Calculations on RbHgFe2Br8 (P-1) with DFT-HSE06 yield a theoretical VBM–CBM gap of 1.91 eV.
With DFT-HSE06, we obtain for Sr₂NiUO₆ (P2₁/c, No. 14) a theoretical VBM–CBM gap of 3.26 eV.